cubic ordered Cd<sub>0.25</sub>Hg<sub>0.75</sub>Te (P-43m, no. 215) | PET-MAD-S 1.6 (machine-learned potential) | Debye temperature from elastic constants 114.8 K
PdPtSe2S2 (P-1), sheet, 2 layers | rev-vdW-DF2 | average distance from each atom to its closest neighbor 2.304 Å | thickness between the outermost atoms 5.703 Å | average layer-to-layer distance 3.959 Å
orthorhombic palladium platinum germanide (PdPt<sub>5</sub>Ge<sub>3</sub>) (Amm2, no. 38), (0 1 0) slab, film thickness 11.6 Å | PBE | electron work function 5.05 eV
monoclinic Sn<sub>2</sub>Si<sub>4</sub>C<sub>5</sub>Ge (Pm, no. 6), neutral Li interstitial, pure-element reservoirs, 24-atom supercell | PET-OMat-S (machine-learned potential) | ΔE<sub>f</sub> -0.41 eV
C15 ZrCo2 (Fd-3m), W substituting for Co, 1 in 16 | r2SCAN | DOS near E<sub>F</sub> (about ±0.4 eV) 1.164 states/eV per atom
hexagonal Ca<sub>3</sub>Au<sub>3</sub>PSb<sub>2</sub> (P-6, no. 174) | PET-OMat-S (machine-learned potential) | B<sub>0</sub> 58 GPa
rhombohedral La<sub>2</sub>GeBr<sub>2</sub> (R-3m, no. 166), two-dimensional (2D) nanosheet, 2L | rev-vdW-DF2 | EA 4.47 eV
Hf6ZrC4N3 (R3m), B substituting for C (site 1 of 4), 8.33% B | PBEsol | lattice parameter a 3.242 Å | lattice constant c 55.45 Å | average of the 6 shortest interatomic distances from the doping site 2.320 Å | ΔV/V (per-atom volumes) 0.483 %